niobium oxytrifluoride (space group Cmcm, #63), p-type conduction by HSE06+SOC -> maximum power factor divided by relaxation time at room temperature 19 ×10¹⁰ W/(m K² s), maximum power factor divided by relaxation time at 600 K 39 ×10¹⁰ W/(m K² s), maximum power factor divided by relaxation time at 900 K 54 ×10¹⁰ W/(m K² s)